{"compound": "Cl12 Tl5 V3", "space_group": "P-62m", "method": "r2SCAN+U+rVV10", "mean atomic volume [Å^3/atom]": 26.5}